Calculated properties

Task: estimate the LAK on r²SCAN geometries result for an O atom (bonded to 1 In, 1 Ga and 2 Zn; 3.15 Å from the defect) at an O vacancy (charge 0; the missing O was bonded to 1 In, 1 Ga and 1 Zn; nearest metals In at 1.4 Å, Ga at 1.6 Å, Zn at 2.3 Å, Zn at 2.8 Å and Zn at 3.0 Å) in InGaZnO4 with an amorphous structure (remark: such values missed their lab check; a learned potential made the glass; the sign means little, as η is near 1).
Answer: ¹⁷O quadrupole coupling constant (C_Q) -3.86 MHz